compound & symmetry & case & theory & calculated widest band gap in the vicinity of the Fermi level [eV] & calculated E$_{LUMO}$ − E$_{HOMO}$ [eV] \\
\hline
wolframite-type scandium orthotantalate & - & Re$_{Sc}$ defect, 1-in-4 replacement & DFT-LDA & 2.125 & 0.000 \\
tin platinum selenide Sn$_{2}$PtSe$_{6}$ & P-31m & Sb$_{Se}$ defect, 1-in-18 replacement & HLE16 & 0.587 & 0.000 \\